DFT results

AlMn3Ni4 in No. 139 by DFT-r2SCAN -> unscreened plasma frequency 5.89 eV, Fermi-surface rms average of vF 6.19 ×10⁵ m/s, interconnect figure of merit ρλ 10.2 ×10⁻¹⁶ Ω m², min. plasma freq. 5.57 eV, ħω_p (max) 6.48 eV, ρλ along the most favorable axis 7.06 ×10⁻¹⁶ Ω m²
Hf2MnPt in No. 123 by DFT-r2SCAN -> unscreened plasma frequency 4.46 eV, Fermi-surface rms average of vF 5.49 ×10⁵ m/s, interconnect figure of merit ρλ 14.7 ×10⁻¹⁶ Ω m², min. plasma freq. 3.60 eV, ħω_p (max) 4.83 eV, ρλ along the most favorable axis 13.4 ×10⁻¹⁶ Ω m²
LaY in No. 160 by DFT-r2SCAN -> unscreened plasma frequency 2.50 eV, Fermi-surface rms average of vF 3.08 ×10⁵ m/s, interconnect figure of merit ρλ 25.9 ×10⁻¹⁶ Ω m², min. plasma freq. 1.63 eV, ħω_p (max) 2.84 eV, ρλ along the most favorable axis 20.4 ×10⁻¹⁶ Ω m²
ZrSbSe in Immm by DFT-r2SCAN -> unscreened plasma frequency 1.47 eV, Fermi-surface rms average of vF 3.43 ×10⁵ m/s, interconnect figure of merit ρλ 91.4 ×10⁻¹⁶ Ω m², min. plasma freq. 0.77 eV, ħω_p (max) 2.24 eV, ρλ along the most favorable axis 42.0 ×10⁻¹⁶ Ω m²
Al5Ba2Mg12 in No. 166 by DFT-r2SCAN -> unscreened plasma frequency 3.35 eV, Fermi-surface rms average of vF 5.86 ×10⁵ m/s, interconnect figure of merit ρλ 27.4 ×10⁻¹⁶ Ω m², min. plasma freq. 3.26 eV, ħω_p (max) 3.40 eV, ρλ along the most favorable axis 27.2 ×10⁻¹⁶ Ω m²
TiMnPt2 in P4/mmm by DFT-r2SCAN -> unscreened plasma frequency 4.08 eV, Fermi-surface rms average of vF 3.48 ×10⁵ m/s, interconnect figure of merit ρλ 13.2 ×10⁻¹⁶ Ω m², min. plasma freq. 3.75 eV, ħω_p (max) 4.67 eV, ρλ along the most favorable axis 11.5 ×10⁻¹⁶ Ω m²
Al3PdRu2 in No. 65 by DFT-r2SCAN -> unscreened plasma frequency 4.87 eV, Fermi-surface rms average of vF 7.91 ×10⁵ m/s, interconnect figure of merit ρλ 16.8 ×10⁻¹⁶ Ω m², min. plasma freq. 4.10 eV, ħω_p (max) 5.52 eV, ρλ along the most favorable axis 13.4 ×10⁻¹⁶ Ω m²
Hf2MnFe in Fm-3m by DFT-r2SCAN -> unscreened plasma frequency 5.39 eV, Fermi-surface rms average of vF 4.28 ×10⁵ m/s, interconnect figure of merit ρλ 8.04 ×10⁻¹⁶ Ω m², degree of transport spin polarisation 26 %
CuMg3Pt3Zn2 in No. 189 by DFT-r2SCAN -> unscreened plasma frequency 5.70 eV, Fermi-surface rms average of vF 8.26 ×10⁵ m/s, interconnect figure of merit ρλ 13.5 ×10⁻¹⁶ Ω m², min. plasma freq. 5.15 eV, ħω_p (max) 5.95 eV, ρλ along the most favorable axis 12.7 ×10⁻¹⁶ Ω m²
ordered Hf0.2Zr0.8Co in No. 123 by DFT-r2SCAN -> unscreened plasma frequency 4.56 eV, Fermi-surface rms average of vF 5.14 ×10⁵ m/s, interconnect figure of merit ρλ 12.8 ×10⁻¹⁶ Ω m², min. plasma freq. 4.08 eV, ħω_p (max) 4.78 eV, ρλ along the most favorable axis 11.7 ×10⁻¹⁶ Ω m²
NiPb3Pr5 in No. 193 by DFT-r2SCAN -> unscreened plasma frequency 1.70 eV, Fermi-surface rms average of vF 2.15 ×10⁵ m/s, interconnect figure of merit ρλ 41.5 ×10⁻¹⁶ Ω m², min. plasma freq. 1.35 eV, ħω_p (max) 2.23 eV, ρλ along the most favorable axis 26.2 ×10⁻¹⁶ Ω m²
CoNi2Rh in No. 119 by DFT-r2SCAN -> unscreened plasma frequency 5.91 eV, Fermi-surface rms average of vF 4.31 ×10⁵ m/s, interconnect figure of merit ρλ 7.44 ×10⁻¹⁶ Ω m², min. plasma freq. 5.83 eV, ħω_p (max) 6.05 eV, ρλ along the most favorable axis 6.89 ×10⁻¹⁶ Ω m²